Simulation summary

| formula | symmetry | method | remark | result |
|---|---|---|---|---|
| rhombohedral AlZn2RhSc4 | R-3m | r2SCAN | - | N(E_F) 0.54 per eV per atom |
| tetragonal RuSc2Ge2 | P4/mbm | r2SCAN | elastically unstable | density ρ 6.48 g cm⁻³ |
| monoclinic V3CrNa4O8 | C2/m | r2SCAN+U | - | magnetic moment at the Cr site 2.43 μ_B |
| cubic Sc3Se3S | I4132 | r2SCAN | - | formation energy from the elements -2.0 eV per atom |